[r2SCAN+rVV10] Ge(111), with one H on each top Ge atom, after adsorbing 4.8 HCl per nm², 1.25 nm² cell (remark: a rebuilt layer, which a real surface needn't reach): mean atoms-in-molecules (AIM) charge by Bader partitioning for added H with Ge coordination number 1 = -0.28 e, average H–Ge bond length of added H bonded to 1 Ge = 1.527 angstrom
[r2SCAN+rVV10] β-Si3N4(0001) with 6.0 OH and 6.0 NH per nm², after adsorbing 2.7 HCl per nm², 1.50 nm² cell (remark: a rebuilt layer, which a real surface needn't reach; the starting surface has a lower form): mean atoms-in-molecules (AIM) charge by Bader partitioning for added Cl with Si coordination number 1 = -0.79 e, average Cl–Si bond length of added Cl bonded to 1 Si = 2.047 angstrom